Within transition-state theory on r2SCAN+rVV10, the reaction C3H9OSi* + H2O → C3H10OSi + OH* at a full inhibitor layer of chlorotrimethylsilane (bound by SiMe3Cl + H* → SiC3H9* + HCl; 2.5 per nm²) on amorphous HfO2 with 6.7 OH per nm² (1.19 nm² cell, gas at 10 Pa) (remark: this method missed its lab check on layers' densities and losses; one patch of a glass that a learned potential made) is found to have a log10 of the rate constant of desorption of the gaseous product in s⁻¹ (250 °C) of 11.8 and a log10 of the reaction probability per collision (250 °C) of -4.7.

Within RPBE//r2SCAN+rVV10, the etch step (*Si)2(*SiH)SiH + H2O(g) → (*Si)(*SiH)SiH(OH) + *SiH (H2O breaking the Si-Si back bond) on Si(100)-(2×1) passivated with one H per dimer atom (two per dimer) (1.18 nm^2 surface supercell) (remark: not checked against measurements) is found to have an adsorption energy before reaction (negative if bound) of 0.11 eV and a reaction energy (from the separated reactants to the product) of 0.40 eV.